When AlGa6N7 (I-4m2) is calculated with GGA-PBEsol, the elastic constant C13 is 148.9 GPa, the elastic constant C33 is 270.7 GPa, the elastic constant C44 is 154.5 GPa, the Hill-averaged Poisson ratio is 0.263, the calculated Vickers hardness (empirical relation) is 16.20 GPa and the longitudinal wave speed cL in a polycrystal is 7.624 km/s.

We ran GGA-PBEsol on CaS2 (I4/mcm) and found that its elastic constant C13 is 26.19 GPa, its elastic constant C33 is 106.8 GPa, its elastic constant C44 is 34.71 GPa, its Hill-averaged Poisson ratio is 0.242, its longitudinal wave speed cL in a polycrystal is 6.284 km/s and its transverse acoustic velocity vT in polycrystalline form is 3.668 km/s.

We ran rVV10 on Hf2SSe5Sn (P3m1) and found that its elastic constant C13 is 12.11 GPa, its elastic constant C33 is 39.29 GPa, its elastic constant C44 is 8.50 GPa and its Hill-averaged Poisson ratio is 0.257.

We ran GGA-PBEsol on Fe8Mo (I4/mmm) (remark: doubtful) and found that its elastic constant C13 is 186.7 GPa, its elastic constant C33 is 310.6 GPa, its elastic constant C44 is 133.5 GPa, its highest spin moment of any atom is 2.227 μ_B, its Hill-averaged Poisson ratio is 0.307 and its longitudinal wave speed cL in a polycrystal is 6.399 km/s.